DFT results

Formula	Symmetry	System	Theory	Remark	Electron affinity χ [eV]
HfSn2S6	P-31m	sheet, 1 layer	r²SCAN+D3(BJ)	-	5.76
ordered Cd0.75Zn0.25S0.75Se0.25	Cm	(010) slab, d_slab = 4.1 Å	DFT-HSE06	-	3.33
Ca2HgBr6	C2/m	sheet, 2 layers	HSE06+D3(BJ)	-	4.60
Sr2AlGeAs	P21/m	(010) surface, 12.8 Å film	DFT-r2SCAN	-	2.82
Cu2ZnSiSSe3	Cm	(010) slab, d_slab = 3.8 Å	DFT-r2SCAN	-	3.55
RaAs2O6	P-31m	(10-11) surface, 10.4 Å film	HISS+SOC	-	2.67
NbO2I	-	nanosheet	HSEsol	-	4.41
ordered Cd0.2Hg0.6Zn0.2Te	Imm2	(100) slab, d_slab = 4.5 Å	DFT-HSE06	-	3.39
CsBH4	F-43m	(001) surface, 3.6 Å film	HISS	-	0.83
scotlandite (PbSO3)	-	(010) slab, d_slab = 8.0 Å	DFT-PBEsol	-	3.46
ordered Cd0.2Hg0.4Zn0.4Te	R3m	(010) slab, d_slab = 4.5 Å	DFT-r2SCAN	-	3.43
LaPdP	P63/mmc	(11-20) slab, d_slab = 4.2 Å	DFT-HSE06	-	2.71
Mg2AgAlS4	I-42m	(100) slab, d_slab = 5.7 Å	r²SCAN+rVV10	-	4.35
ordered Ga0.5Al0.5Se0.5S0.5	P3m1	nanosheet, 4-layer slab	r²SCAN+D3(BJ)	doubtful	3.34
TbOCl	P4/nmm	(100) surface, 3.9 Å film	DFT-HSE06	-	1.80
ordered Hg0.2Zn0.8S0.2Te0.8	R3m	(11-20) slab, d_slab = 8.5 Å	rev-vdW-DF2	-	4.09